{"compound": "pair of neutral Re and Pt atoms in vacuum", "system": "lowest electronic state found, classical scattering, repulsive part of the potential, vs. center-of-mass energy", "method": "scalar-relativistic r²SCAN", "remark": "not checked against measurements", "elastic momentum-transfer cross section Qm at 100 eV [Å²]": 5.30, "elastic momentum-transfer cross section Qm at 300 eV [Å²]": 3.63, "elastic momentum-transfer cross section Qm at 1000 eV [Å²]": 2.21, "elastic momentum-transfer cross section Qm at 3000 eV [Å²]": 1.31}
{"compound": "pair of neutral Ba and Re atoms in vacuum", "system": "lowest electronic state found, classical scattering, repulsive part of the potential, vs. center-of-mass energy", "method": "scalar-relativistic PBE0", "remark": "not checked against measurements", "elastic momentum-transfer cross section Qm at 100 eV [Å²]": 5.66, "elastic momentum-transfer cross section Qm at 300 eV [Å²]": 3.77, "elastic momentum-transfer cross section Qm at 1000 eV [Å²]": 2.20, "elastic momentum-transfer cross section Qm at 3000 eV [Å²]": 1.24}
{"compound": "pair of neutral Ca and Cr atoms in vacuum", "system": "lowest electronic state found, classical scattering, repulsive part of the potential, vs. center-of-mass energy", "method": "scalar-relativistic CCSD(T)", "remark": "not checked against measurements", "elastic momentum-transfer cross section Qm at 100 eV [Å²]": 3.17, "elastic momentum-transfer cross section Qm at 300 eV [Å²]": 1.84, "elastic momentum-transfer cross section Qm at 1000 eV [Å²]": 0.969, "elastic momentum-transfer cross section Qm at 3000 eV [Å²]": 0.458}
{"compound": "pair of neutral Zr and Cs atoms in vacuum", "system": "lowest electronic state found, classical scattering, repulsive part of the potential, vs. center-of-mass energy", "method": "scalar-relativistic r²SCAN", "remark": "not checked against measurements", "elastic momentum-transfer cross section Qm at 100 eV [Å²]": 5.93, "elastic momentum-transfer cross section Qm at 300 eV [Å²]": 3.64, "elastic momentum-transfer cross section Qm at 1000 eV [Å²]": 1.94, "elastic momentum-transfer cross section Qm at 3000 eV [Å²]": 1.04}